DFT results

[PBEsol on r²SCAN geometries] InN (No. 186), Cu interstitial at the (10-10) IDB* inversion domain boundary, charge +1 (remark: not checked against measurements): minimum segregation energy over the fault sites (E_seg < 0 when bound) = -0.666 eV
[PBEsol on r²SCAN geometries] Ru (P63/mmc), Sn on Ru's site at the I1 stacking fault on (0001) (remark: not checked against measurements; the reference site may not be converged): E_seg at the site nearest the fault plane, negative for binding = -0.518 eV
[PBEsol on r²SCAN geometries] ZnSe (No. 216), selenium vacancy at a coherent twin boundary with (111) as the twin plane, a rotation twin, charge 0 (remark: not checked against measurements): E_seg at the site nearest the fault plane, negative for binding = -0.010 eV, minimum segregation energy among sites near the fault, negative if attractive = -0.064 eV
[PBEsol on r²SCAN geometries] AlN (No. 186), As substituting for N at the I1 intrinsic stacking fault on (0001), charge 0 (remark: not checked against measurements): E_seg at the site nearest the fault plane, negative for binding = -0.236 eV
[DFT (r2SCAN)] Ta (No. 229), Ge substituting for Ta at the unstable stacking fault for 1/2[1-11] slip on (110) (remark: not checked against measurements): E_seg at the site nearest the fault plane, negative for binding = -0.315 eV, change in fault energy per 1% of sites, estimated for a dilute random solid solution = -6.4 mJ/m²
[HSE06 on r²SCAN geometries (VASP)] Ge (No. 227), substitutional P solute on the Ge site at a coherent (111) twin boundary, charge +1 (remark: not checked against measurements): E_seg at the site nearest the fault plane, negative for binding = -0.016 eV, minimum segregation energy among sites near the fault, negative if attractive = -0.019 eV
[RPBE on r²SCAN geometries] Zr (No. 194), Pd substituting for Zr at the I2 intrinsic stacking fault on (0001) (remark: not checked against measurements): E_seg at the site nearest the fault plane, negative for binding = -0.002 eV, minimum segregation energy among sites near the fault, negative if attractive = -0.157 eV
[RPBE on rescaled rev-vdW-DF2 geometries] one gallium atom incorporated in MnP-type RhSi at the rhodium lattice site 0.5 Å below the (011) surface terminated by silicon, axes b < a < c, Ga relaxes off the site (remark: the same calculation in rev-vdW-DF2 missed its lab check on pure metals; reference state: a whole plane shifted sideways, so it may depend on the slab's size): energy of the impurity at this site relative to the same kind of site 3.3 Å deep (negative means more stable here) = -0.59 eV
[PBEsol on r²SCAN geometries] ScAl3 (No. 221), substitutional Fe solute on the Al site at a coherent (111) twin boundary (remark: not checked against measurements): E_seg at the site nearest the fault plane, negative for binding = -0.131 eV
[DFT (r2SCAN)] AlNi (No. 221), Ta substituting for Al at the (110) antiphase boundary, with a shift of 1/2[1-11], after sliding sideways from the ideal structure (remark: not checked against measurements): E_seg at the site nearest the fault plane, negative for binding = -0.198 eV
[r²SCAN+rVV10 on rescaled rev-vdW-DF2 geometries] single Ga dopant replacing a host atom 3.0 Å under the Mo(100) surface (remark: the same calculation in rev-vdW-DF2 missed its lab check on pure metals; reference state: run without spin, though it may be magnetic): energy of the impurity at this site relative to the same kind of site 4.6 Å deep (negative means more stable here) = -0.47 eV
[PBEsol on rescaled r²SCAN geometries (VASP)] Si (No. 194), Si-site Al substitution at the I3 (T2) fault lying in the (0001) plane, charge -1 (remark: not checked against measurements): E_seg at the site nearest the fault plane, negative for binding = 0.023 eV, minimum segregation energy among sites near the fault, negative if attractive = 0.022 eV
[RPBE on r²SCAN geometries] Ag (No. 225), Nb substituting for Ag at the unstable stacking fault for 1/6[11-2] slip on (111) (remark: not checked against measurements): E_seg at the site nearest the fault plane, negative for binding = 0.050 eV, minimum segregation energy among sites near the fault, negative if attractive = 0.001 eV
[DFT (r2SCAN)] SiC (No. 216), Ga substituting for Si at the (110) antiphase boundary, after sliding sideways from the ideal structure, charge -1 (remark: not checked against measurements; the reference site may not be converged): E_seg at the site nearest the fault plane, negative for binding = 0.159 eV, minimum segregation energy among sites near the fault, negative if attractive = -0.076 eV
[PBEsol on r²SCAN geometries] Ir (No. 225), substitutional Ru on the Ir site at the (111) intrinsic stacking fault (remark: not checked against measurements): E_seg at the site nearest the fault plane, negative for binding = -0.074 eV
[HSE06 on r²SCAN geometries (VASP)] GaP (No. 216), substitutional Se solute on the P site at a coherent (111) twin boundary, a rotation twin, charge +1 (remark: not checked against measurements; uncertain by about 0.005 eV from the potential step across the fault): dopant segregation energy at the site closest to the fault plane, taken from the side of the polar fault with the lower dopant energy, negative values meaning segregation is favored = -0.022 eV